Simulation summary

low-cristobalite SiO₂(101) (single-silanol coverage: 4.9 nm⁻²), band of the Si-O stretch of OH bonded to Si (mixed with the motion of the slab's own bonds; bend of OH bonded to Si; 2 modes per cell) at the reacting site before the step O-SiMe3* + InMe3 → O-InMe2* + SiMe4 (earlier: SiMe3(NMe2) binds at O-H and loses NMe2 as HNMe2), 1.6 nm² cell by r²SCAN+rVV10 (remark: not checked against measurements) => infrared intensity (per cell, field normal to the surface) 7.7 km/mol